First-principles data

Formula; Space group; System; Functional; Remark; E_vac − E_VBM [eV]
CsNiCl3-type RbCoCl3; -; (11-20) slab, d_slab = 10.4 Å; r2SCAN+rVV10; doubtful: the run may have ended in a false, metastable or unconverged electronic or spin state; 5.72
LiC2HO2; #2; (0 1 0) slab, d_slab = 9.4 Å; vdW-DF-C09; -; 6.21
cesium lutetium silver fluoride (Cs2LuAgF6); #225; (1 1 0) slab, d_slab = 9.7 Å; HSE06; -; 7.13
GeSi3; #115; (1 0 0) slab, 13.6 Å slab, dangling bonds saturated with H; HSEsol; -; 4.90
Tl2ZnF4; I4/mmm; (001) surface, 20.7 Å film; r2SCAN; -; 6.20
sodium scandium bromide (Na3ScBr6); #163; (0001) slab, d_slab = 19.4 Å; HSE06; -; 8.37
CsCuF3; P4/mbm; (100) surface, 12.9 Å film; r2SCAN+rVV10; -; 6.49
sodium mercury fluoride (Na2HgF4); #12; (0 1 0) slab, d_slab = 8.5 Å; BEEF-vdW; -; 6.48
LiPoO2Br; P21/m; (001) surface, 21.5 Å film; PBEsol; -; 5.83
NbSeSI2; #2; two-dimensional (2D) nanosheet, 1 monolayer; r2SCAN+D3(BJ); -; 5.48
HfTeSe4; -; two-dimensional (2D) nanosheet; r2SCAN; -; 5.83
Ga2AlP2Sb; #44; (1 0 0) slab, d_slab = 8.0 Å; r2SCAN+SOC; -; 5.43